PBEsol on HSE06 geometries run on wurtzite ZnO [P63mc], N on O's site next to N on O's site, charge +1, spin 1/2, about C1 symmetry, nucleus: Zn with 3 O at 1.92 to 1.93 Å and 1 N at 2.16 Å, 2.16 Å from the atom with the most spin (remark: this charge is never the stable one; the isotropic part lacks core polarization) finished: isotropic part of the zinc-67 hyperfine coupling = 18.2 MHz, axial hyperfine parameter b(⁶⁷Zn) (where A∥ = a + 2b) = 2.08 MHz
PBEsol on HSE06 geometries run on indium gallium zinc oxide (InGaZnO4) [P2/m], complex formed by the Ga vacancy and Ga-site Sn, Ga and Zn ordered in rows, charge -1, spin 1/2, about C1 symmetry, nucleus: Zn with 4 O at 1.91 to 1.98 Å, 2.3 Å from the atom with the most spin (remark: this charge is never the stable one; the isotropic part lacks core polarization) finished: isotropic part of the zinc-67 hyperfine coupling = -18.9 MHz, axial hyperfine parameter b(⁶⁷Zn) (where A∥ = a + 2b) = 5.55 MHz